a free-standing (011) film of 8 cation layers cut from polar orthorhombic (Pca21) HfO2, polar axis c, in-plane lattice relaxed, with areas as cut, bare, faces named by its polarization as cut by PBEsol on r²SCAN+rVV10 geometries (remark: not checked against measurements) → energy of the parent bulk crystal relative to the bulk monoclinic (P21/c) phase 60.0 meV per cation
a free-standing (110) film of 3 cation layers cut from monoclinic (P21/c) Hf0.5Zr0.5O2, Hf and Zr in alternate planes, bare by r²SCAN+rVV10 (remark: not checked against measurements) → energy of the parent bulk crystal relative to the bulk monoclinic (P21/c) phase 0.4 meV per cation
freestanding (111)-oriented cubic Fm-3m ZrO$_2$ thin film with a thickness of 8 cation layers, adsorbate-free, no symmetry breaking allowed by r²SCAN+rVV10 (remark: not checked against measurements) → energy of the parent bulk crystal relative to the bulk monoclinic (P21/c) phase 138.1 meV per cation